Computed values

orthorhombic Mg-Pd-Cu compound Mg4Pd3Cu (Fmmm) was studied in r2SCAN+D3(BJ)+SOC, where its calculated band gap equals 0.00 eV. Measurements on HfO2 (P21/c) find a band gap of 6.0 eV (monoclinic, approximate). monoclinic HfO2 (P2_1/c) was studied in HSE06@PBE, where its calculated band gap equals 5.88 eV. tetragonal CoOF (P4_12_12) (up-down-up-down spin configuration) was studied in HSE (remark: doubtful), where its calculated band gap equals 1.57 eV. In5AlP3Sb3 (P3m1) was studied in HSE, where its calculated band gap equals 0.00 eV. Sn2GePb (P-6m2) (+1.6% biaxial strain in the (10-10) plane) was studied in SCAN+rVV10, where its calculated band gap equals 0.00 eV. Within HSE, trigonal Pb3F4Br2 (P-3m1) is found to have a calculated band gap of 4.49 eV. Within GAM, orthorhombic Ca2CdPBi (Cmc2_1) is found to have a calculated band gap of 0.00 eV. In experiments on unstrained TiO2 (brookite, Pbca), the band gap is 3.2 eV (approximate). Within GFN1-xTB (tight binding), brookite TiO2 (Pbca) (ε_biax = +1.5% in the (001) plane, all other strains zero) is found to have a calculated band gap of 2.06 eV.